* Cu4I3Cl (space group P-43m): r²SCAN energy of formation -0.4 eV per atom
* In$_3$Ga$_2$P$_3$Sb$_2$ (space group Cm, #8): HSE06 energy of formation -0.3 eV per atom
* VMoGe$_4$ (space group Cmme, #67): r²SCAN volume 15 Å³ per atom
* GaI2 (space group C2), (100) surface, 16.5 Å film: HSE12s calculated band gap 3.4 eV
* MnCuGa(11$\bar{2}$0) slab (space group P$\bar{6}$m2, #187), film thickness 6.1 Å: HSEsol density of states within about 0.2 eV of the Fermi level 0.246 states/eV per atom, spin polarisation near the Fermi level 6.51 %, largest spin moment on one atom 4.184 μB
* Hf2N2Se (space group P63/mmc), (11-20) surface, 5.4 Å film: HSE06 calculated band gap 2.1 eV
* Zr$_2$TiS$_6$ (space group C2/m, #12): PET-MAD-S 1.6+D3(BJ) (machine-learned potential) volume 22 Å³ per atom
* Ti$_3$CoRu$_2$Si$_3$ (space group Amm2, #38): r²SCAN energy of formation -0.8 eV per atom
* GeO$_2$ (germanium oxide) (space group C2/m, #12), (001) surface plane, film thickness 6.0 Å: rigid-ion Morse (force field) surface energy 1.4 J/m²
* Cs2AcBiTe4 (space group P2/m): PBEsol hole mass (harmonic mean over directions) 0.502 m_e, shear modulus (Hill average) 13.30 GPa, Young's modulus (Hill average) 34.08 GPa, Poisson's ratio (Hill average) 0.281, longitudinal speed of sound in a polycrystal 2.710 km/s, transverse speed of sound in a polycrystal 1.495 km/s
* Mo7Ag (space group C2/m), Au substituting for Ag, 1 in 4: PBEsol density of states within about 0.4 eV of the Fermi level 0.731 states/eV per atom
* Mg$_4$Rh$_2$PtAu (space group R$\bar{3}$m, #166): r²SCAN lattice constant a 4.425 Å, lattice constant c 21.68 Å, density 9.421 g/cm³, mean distance to the nearest neighbour 2.683 Å, shortest distance between two atoms 2.664 Å